When monoclinic MgCd2ZnSO3 (Pm) is calculated with rMS-RPBEl (remark: doubtful: it includes the strain energy of another functional's geometry), the energy of mixing from MgCd2ZnO4 and MgCd2ZnS4 in the Pm structure is -3.712 meV/atom.